Pd4Al3Sn (R3, No. 146) / DFT (PBE) / density of states N(E) averaged over approximately EF ± 0.2 eV 0.204 states/eV per atom
Ni3Al4 (Cm, No. 8) / DFT (PBE) / density of states N(E) averaged over approximately EF ± 0.2 eV 0.354 states/eV per atom
TaSi2C3 (P3m1), +3% uniaxial strain along [0001] / DFT (PBE) / calculated Eg 0.00 eV
MnVP2Br2 (Pm) / DFT (PBEsol) / density of states N(E) averaged over approximately EF ± 0.2 eV 0.737 states/eV per atom / spin polarisation near the Fermi level -48.11 % / largest local magnetic moment (spin contribution) 1.643 μB
Sc2BiFeO6 (R3, No. 146), +4.5% biaxial strain in the (11-20) plane, other dimensions held / DFT (PBEsol) / largest local magnetic moment (spin contribution) 3.915 μB / strain energy 41.23 meV atom⁻¹ / ⟨σ∥⟩ (tension positive) 11.01 GPa
Hf2Ru2AsP (P-6, No. 174) / DFT (PBEsol) / volume per atom 15.2 A^3/atom
MoReS2Se2 (P-6m2, No. 187), +1.5% uniaxial strain along [11-20], other dimensions held / PBE+D3(BJ) / density of states N(E) averaged over approximately EF ± 0.2 eV 0.420 states/eV per atom / strain energy 2.038 meV atom⁻¹ / uniaxial tensile stress (negative in compression) 2.546 GPa
Ag5CoSn2 (Pmm2, No. 25), at 2.5 GPa / DFT (PBE) / volume per atom 17.8 A^3/atom
nickel monotelluride (NiTe), isolated sheet, +3.6% biaxial strain in its plane / DFT (r2SCAN) / density of states N(E) averaged over approximately EF ± 0.2 eV 0.824 states/eV per atom / mean in-plane 2D stress (positive = tensile) 1.574 N/m
Sn3Ge3Si4 (Imm2, No. 44), -0.75% biaxial strain in the (001) plane / DFT (PBE) / cell parameter a 4.111 Å / b 4.140 Å / lattice parameter c 29.95 Å / mass per unit volume 4.472 g/cm3 / ⟨dNN⟩ 2.503 Å / shortest bond length from Ge to its first coordination sphere 2.459 Å
BeZnSeTe (P3m1, No. 156) / DFT (PBE) / volume per atom 23.3 A^3/atom
YScSi2O7 (C2) / DFT (r2SCAN) / heat of formation -3.52 eV/atom